DFT results

- BaSrPb2O6 (I-42m): DFT-PBEsol frequency of the highest optical mode at Γ in the computed cell 607.8 cm-1
- In3Ga3NPSb4 (Pmm2): PET-OMat-S (machine-learned potential) frequency of the highest optical mode at Γ in the computed cell 472.9 cm-1